Computed values

Q: What does optB88-vdW give for Sr2CaRhS6 [P21/c]?
A: The ΔEf is -1.48 eV/atom.

Task: estimate the MACE-MPA-0 (machine-learned potential) result for RhPt5Ni4 [P4/mmm].
Answer: ΔEf -0.08 eV/atom

Task: estimate the r²SCAN+SOC result for BS2SeY4 [Imma] (ordered, space group Imma, 46% unlike pairs) (remark: doubtful: it includes the strain energy of another functional's geometry).
Answer: ΔEf -1.83 eV/atom

Task: estimate the rev-vdW-DF2 result for Te3W4 [R-3m].
Answer: ΔEf 0.63 eV/atom

Q: What does AM05 give for Ge4MoTi2V4W [Cm] (remark: doubtful: it includes the strain energy of another functional's geometry)?
A: The ΔEf is -0.18 eV/atom.

Task: estimate the LDA result for CsCdAs3O6 [R3] (remark: doubtful: it includes the strain energy of another functional's geometry).
Answer: ΔEf -1.42 eV/atom

Task: estimate the MACE-MPA-0 (machine-learned potential) result for an atomically thin sheet of Bi4GeSe8Sn.
Answer: ΔEf -0.36 eV/atom

Task: estimate the SevenNet-l3i5 (machine-learned potential) result for Al2Nb5Ti [P-4m2].
Answer: ΔEf -0.22 eV/atom

Task: estimate the HSE06 result for BLiN2Zn [I-4m2].
Answer: ΔEf -0.64 eV/atom

Q: What does PET-MAD-S 1.6 (machine-learned potential) give for Au3In2 [R-3m] (remark: doubtful: it relaxed to a cell whose proportions differ from the given one's by over 8%)?
A: The ΔEf is -0.15 eV/atom.

Q: What does PBEsol give for SrPdZnAs2 [I-4m2]?
A: The ΔEf is -0.65 eV/atom.

Task: estimate the GAM result for CoNi2Ge4 [R-3m].
Answer: ΔEf -0.01 eV/atom